We ran r2SCAN+rVV10 on a w-Al0.67Sc0.33N(0001) capacitor (Pt(111) electrodes, shorted, V = 0) (8 cation planes thick, ordered alloy with zigzag chains of the rarer cation, fcc Pt strained to fit the film, abrupt single-domain model, polarized from bottom to top, with one added H atom in the layer of cation plane 5 from the bottom, one per 55 Å², neutral cell, planes counted from the interface that the polarization points away from) (remark: not checked against measurements) and found that its out-of-plane polar cation–anion displacement in cation layer 1 is 0.40 Å, its out-of-plane polar cation–anion displacement in cation layer 2 is 0.46 Å, its out-of-plane polar cation–anion displacement in cation layer 3 is 0.46 Å, its out-of-plane polar cation–anion displacement in cation layer 4 is 0.45 Å, its out-of-plane polar cation–anion displacement in cation layer 5 is 0.55 Å and its out-of-plane polar cation–anion displacement in cation layer 6 is 0.56 Å.